Calculated properties

crystal & symmetry & method & result \\
\hline
Rb3Na3MgI8 & R-3m & r2SCAN+rVV10 & field gradient Vzz (Rb) -3.31 ×10²¹ V/m²; field gradient's asymmetry (Rb) 0.07; quadrupole coupling size (Rb) 10.7 MHz; highest NQR line (Rb) 5.35 MHz; field gradient Vzz (Na) 0.20 ×10²¹ V/m²; field gradient's asymmetry (Na) 0.25 \\
TlBaPSe$_{4}$ & P2$_{1}$/m & r2SCAN+rVV10 & field gradient Vzz (Tl) -3.46 ×10²¹ V/m²; field gradient's asymmetry (Tl) 0.82; field gradient Vzz (Ba) -6.04 ×10²¹ V/m²; field gradient's asymmetry (Ba) 0.05; quadrupole coupling size (Ba) 34.5 MHz; highest NQR line (Ba) 17.2 MHz \\